DFT results

Within mTASK, As$_{S}$ (site 3 of 3) in Sn$_3$TiS$_7$Se (#160) (1/14 substitution) is found to have a calculated largest energy gap near the Fermi level of 1.066 eV and a calculated E$_{gap}$ (HOMO-LUMO) of 0.000 eV.
Within r2SCAN meta-GGA, GaAg$_3$Te$_4$ (#121) is found to have a density of electronic states g(E) within roughly 0.4 eV on either side of the Fermi level of 0.577 states/eV per atom.
Within GGA-PBEsol, Sc$_{Zr}$ in Ir$_6$Zr$_2$B (#123) (1/8 substitution) is found to have a density of electronic states g(E) within roughly 0.4 eV on either side of the Fermi level of 0.386 states/eV per atom.
The (110) surface of TiNbMoAl (P4mm) (4.6 Å film) was studied in GGA-PBEsol, where its surface energy γ equals 2.31 J/m^2.
CuNi$_8$Co$_4$ (#12) was studied in r2SCAN meta-GGA, where its minimum nearest-neighbour distance equals 2.429 Å.
Within MACE-MPA-0+D3(BJ) (machine-learned potential), a nanosheet of Sb2OSSe (No. 12) (1 layer) is found to have a cleavage energy E$_{cl}$ of 0.51 J/m^2.
Within HSE06 hybrid DFT, the (110) surface of TiHfSi$_4$ (#51) (film thickness 7.6 Å) (remark: doubtful: it includes the strain energy of another functional's geometry) is found to have a surface energy γ of 1.73 J/m^2.
PbBi$_2$CdO$_6$ (#146) was studied in HISS, where its calculated largest energy gap near the Fermi level equals 3.548 eV and its calculated E$_{gap}$ (HOMO-LUMO) equals 3.548 eV.